DFT results

With r²SCAN+rVV10, we obtain for Fm-3m Li2S(110) on F-43m InP(110) a work of separation of 1.16 J m⁻², a shortest nearest-neighbour distance across the interface of 2.52 angstrom and an interface dipole potential of -1.10 eV.

Calculations on Ru in contact with amorphous HfO2 with r2SCAN (remark: a learned potential made the glass; this method failed a lab check: effective work function on HfO₂) yield a WF_eff of 4.47 eV.